O on Te's site in Mg3CdTe4 [P-43m] (an ordered alloy) was studied in DD-RSH-CAM, where its nearest-neighbor O-Mg distance (charge state +1) equals 1.89 angstrom, its Δr(O) from the lattice site, q = +1 equals 0.65 angstrom, its nearest-neighbor O-Mg distance (charge state 0) equals 1.94 angstrom, its Δr(O) from the lattice site, q = 0 equals 0.62 angstrom, its nearest-neighbor O-Mg distance (charge state -1) equals 1.93 angstrom and its Δr(O) from the lattice site, q = -1 equals 0.68 angstrom.